{"formula": "HfSnSi2O8", "sg": "I-4m2, tetragonal", "case": "[001] axis strained by -1.5%, remaining dimensions unchanged", "xc": "HSE06@PBE", "calculated smallest direct gap [eV]": 4.976}
{"formula": "La2Si2O7", "sg": "P2_1/m, monoclinic", "xc": "MACE-MPA-0+D3(BJ) (machine-learned potential)", "remark": "without LO-TO splitting", "highest zone-center phonon [cm-1]": 1000}
{"formula": "SnSiO4", "sg": "Pc, monoclinic", "xc": "GGA-PBEsol", "lowest optical phonon at the zone centre (negative if imaginary) [cm⁻¹]": 57.75}
{"formula": "CsRbCl8", "sg": "Pc, monoclinic", "xc": "LDA", "remark": "doubtful", "electron effective mass [m_e]": 2.66}